Simulation summary

According to r²SCAN-D4//PBE0-D3(BJ), the gas-phase reaction TiCl3(OiPr) → TiCl2(OiPr) + Cl has a bond dissociation enthalpy at 298 K of 419.7 kJ/mol. At the r²SCAN on r²SCAN+rVV10 geometries level, the reaction Si-O + HCl → Si-Cl + H-O of one molecule with one Si-O bond in organosilicate glass (SiCOH) with one methyl group to each Si (modelled as Si22C22O33H66) (at one 1.64 Å bond picked for a low transition state, with the attacked Si bonded to O at 1.62, O at 1.64, O at 1.65 and C at 1.84 Å, and the leaving O to 2 Si at an angle of 127° to the bond) (remark: the same calculation in r2SCAN+rVV10 missed its lab check on reaction energies; the glass is a bond-switching model) shows a reaction energy (from the free gas and the empty glass, negative if favourable) of 0.24 eV. According to HSE06, N_O with an additional H near the a-SiO2/a-InGaZnO4 interface, model 2 (1.5 Å into the amorphous InGaZnO4 from interface 1) (remark: one site in one model; not checked against measurements) has a binding energy (positive if bound) relative to interstitial H 5.0 Å into the amorphous InGaZnO4 (Fermi level at the CBM of amorphous InGaZnO4) of 2.10 eV. According to LAK on r²SCAN geometries, an O atom (bonded to 3 In; to 3 In and 1 Zn without the defect; 1.38 Å from the defect) at interstitial H (charge -1; as a hydroxyl; nearest metals Zn at 2.4 Å, Ga at 2.5 Å, In at 2.6 Å, In at 2.7 Å and In at 2.8 Å) in amorphous indium gallium zinc oxide with an atomic ratio of In:Ga:Zn = 5:1:3 (remark: such values missed their lab check; a learned potential made the glass; metals trap two of the electrons, and in HSE06 such forms are almost never as stable as charge +1) has a quadrupole coupling C_Q of ¹⁷O of -2.19 MHz. According to PBEsol ΔSCF on r²SCAN+rVV10 geometries, a surface N atom (bonded to H and 2 Si, and to Ru of the adsorbate; donating an H bond to N; 2.0 Å below the adsorbate-free surface's top heavy atom) beside intact adsorbed RuO4 on non-crystalline Si3N4 functionalized with NH2 at 4.3 groups/nm² and NH at 4.3 groups/nm² (coverage 0.86 per nm²) (remark: its lab check passed, but had no case like this; one small patch, and a learned potential made the glass; the surface is metastable, as it has a lower form; a bond of the surface opens) has a core-level N 1s binding energy (from the vacuum level of the adsorbate-free surface, calibrated to one measured line) of 402.00 eV and a core-level N 1s binding-energy shift (relative to the substrate's own line) of 0.84 eV. According to scalar-relativistic PBE0, a two-atom system of uncharged Kr and Cs in free space (lowest electronic state found, relative to the separate atoms) (remark: not checked against measurements) has an interaction energy (2.2 Å apart) of 6.063 eV, an interaction energy (2.4 Å apart) of 3.262 eV, an interaction energy (2.6 Å apart) of 1.732 eV, an interaction energy (2.8 Å apart) of 0.912 eV, an interaction energy (3 Å apart) of 0.480 eV and an interaction energy (3.25 Å apart) of 0.219 eV. According to PBEsol, the Ti adatom on Al-terminated L10 TiAl(111) (ideal cut, lowest-energy termination) (remark: not checked against measurements; uses lower magnetic states in which it wasn't relaxed; this ideal face wouldn't be stable in equilibrium) has an effective formation energy (against the bulk, stoichiometric crystal at 300 °C) of -0.03 eV. At the LDA level, the polar Pca2₁ phase of ZrO2 with 6.25 cat.% Ge ((001) film at 0% biaxial strain, one quasi-random Zr30Ge2O64 cell) (remark: not checked against measurements) shows a calculated band gap (counting any defect levels) of 3.68 eV. At the DD-RSH-CAM level, W_Te in α-TeO2 (space group #92) (remark: spin-orbit coupling matters here, and is left out; less sure for a partly filled d or f shell; the host's gap may be too wide) shows a transition level above valence band (+2/0) of 2.30 eV and a transition level below conduction band (+2/0) of 2.63 eV. According to r2SCAN, potassium at the Σ9 (221)[1-10] symmetric tilt grain boundary in fcc gold (one solute atom per 0.77 nm²) (remark: only its sign was checked against measurements) has a Rice-Wang change in the work of separation per solute atom (negative if embrittling) (solute at its most stable site on either fracture surface) of -1.65 eV and a change in the work of separation per area (solute at its most stable site on either fracture surface) of -0.35 J/m². According to PBEsol, interstitial Cr (Cr_i) diffusion in InGaZnO4 (space group #10) (with its cations ordered, path: the lowest for long-range travel along one line, charge +3) (remark: depends on the cell's size; not checked against measurements) has a migration barrier of 0.95 eV. According to LDA, polar orthorhombic (Pca21) HfO2 with Lu on 12.5% of the cation sites and Nb on 12.5% of the cation sites (stress-free, one quasi-random Hf24Lu4Nb4O64 cell, single domain, axis 1 the long one and 3 along the polarization as counted from fluorite) (remark: not checked against measurements) has a piezoelectric constant d33 of -2.6 pm/V, a piezoelectric constant d31 of -2.0 pm/V, a piezoelectric constant d32 of -1.8 pm/V, a piezoelectric constant d15 of -2.1 pm/V, a piezoelectric constant d24 of 8.6 pm/V and a piezoelectric constant d33,f of a clamped film (along c) of -3.95 pm/V. At the r²SCAN with semicore states level, an O atom (bonded to 2 Ga and 1 Zn at 1.83 to 2.24 Å) in amorphous indium gallium zinc oxide with an atomic ratio of In:Ga:Zn = 2:3:1 (defect-free, quenched sample 2) (remark: such values missed their lab check; a learned potential made the glass) shows a quadrupole coupling C_Q of ¹⁷O of 4.98 MHz. At the PBE0-D3(BJ) level, the gas-phase reaction SnH3(iPr) → SnH3 + iPr shows a bond dissociation enthalpy at 298 K of 241.8 kJ/mol and a reaction entropy at 298 K and 1 bar of 174 J/(mol K). According to HSE06 on r²SCAN+rVV10 geometries, wurtzite AlN with B on 4.17% of the cation sites ((0001) film at +2% biaxial strain, one quasi-random Al46B2N48 cell, lowest unconstrained path found for polarization reversal in 48 formula units) (remark: not checked against measurements) has a switching barrier of 76.8 meV per formula unit. According to ωB97M-V//r²SCAN+rVV10, the reaction HfCl4 → HfCl3* + Cl* (dissociative adsorption) on bare α-quartz SiO2(0001), closed by siloxane bridges (1.44 nm² cell) (remark: r2SCAN+rVV10 missed its lab check on barriers; a lower path may exist; may be largely strain; the saddle may be that of another motion) has an activation barrier (from the adsorbed state) of 3.98 eV, a transition-state energy (relative to the separated reactants) of 3.53 eV, a reverse barrier of 0.52 eV and an overall barrier (largest rise from any state to a later one) of 3.98 eV. According to harmonic transition-state theory on RPBE//rev-vdW-DF2, the elementary step CNH2* → NH2* + C* on NiAl(110) with mixed Al/Ni termination has a log10 of the forward rate constant in s⁻¹ (200 °C) of 3.7, a log10 of the forward rate constant in s⁻¹ (300 °C) of 5.2, a log10 of the forward rate constant in s⁻¹ (400 °C) of 6.3 and a log10 of the backward rate constant in s⁻¹ (300 °C, per site at unit coverages) of 4.9. At the PBE0-D3(BJ)//ωB97X-D3(BJ) level, the gas-phase ion-pair formation e⁻ + AlH2(iPr) → AlH2⁻ + iPr⁺ + e⁻ (remark: not checked against measurements) shows a thermochemical threshold energy at 0 K of 9.20 eV. At the r²SCAN+rVV10 level, one He atom in non-crystalline Al2SiO5 (at one cell's lowest site, centred 2.5 Å from the nearest atom of the undisturbed glass, closest contact He to O 2.65 Å, at rest) (remark: a learned potential made the glass; bonds of the glass change; counted from a lower form of the glass) shows a Bader charge of He of -0.02 e, a largest displacement of an atom of the glass of 0.65 Å and a strain energy of the glass of 0.01 eV. According to transition-state theory on optB88-vdW//r²SCAN+rVV10, the reaction Hf(NO3)4 → HfN4O12* (with its ring open) at a full inhibitor layer of aniline (bound by aniline → C6H6N* + ½ H2; 1.9 per nm²) on clean Ru(0001) (1.57 nm² cell, gas at 10 Pa) (remark: not checked against measurements; from a constrained structure, not a true saddle; with estimated vibrations) has a log10 of the net rate per site in s⁻¹, ignoring competing reactions (150 °C) of 4.1, a log10 of the net rate per site in s⁻¹, ignoring competing reactions (250 °C) of 4.0 and a log10 of the net rate per site in s⁻¹, ignoring competing reactions (350 °C) of 4.0. According to dielectric-dependent range-separated hybrid r²SCAN, carbon occupying one selenium site in a single layer of 2H-WSe2 in vacuum with both in-plane lattice constants expanded by 4% has a most stable charge with Fermi level in mid gap of 0.00 e, a highest stable charge of 0.00 e and a lowest stable charge of -1 e. At the r²SCAN+rVV10 level, wurtzite Al0.67Sc0.33N alloyed with Mg at 8.33% of the metal sites and O at 8.33% of the non-metal sites (stress-free, one quasi-random Al28Sc16Mg4N44O4 cell) shows an effective coordination number of N of 3.8, a mean bond length of N of 1.951 Å, an effective coordination number of O of 3.8 and a mean bond length of O of 2.012 Å. At the PBEsol on HSE06 geometries level, the V_Zn-Ga_Zn associate in zincite (ZnO) (charge +1, spin 1, about Cs symmetry, nucleus: Zn with 4 O at 1.94 to 2.00 Å, 2.0 Å from the atom with the most spin, mean of 2 alike, the lower in isotropic coupling's size of 2 such) (remark: the isotropic part lacks core polarization) shows an isotropic ⁶⁷Zn hyperfine coupling a of -7.86 MHz and an axial ⁶⁷Zn hyperfine coupling b (A∥ = a + 2b) of -1.00 MHz. At the r²SCAN with HSE06 band edges level, F on Si's site in diamond cubic Si (space group Fd-3m) (with the pure elements as reservoirs) (remark: not checked against measurements) shows a formation energy with Fermi level in mid gap of -0.17 eV and a most stable charge with Fermi level in mid gap of 0.00 e.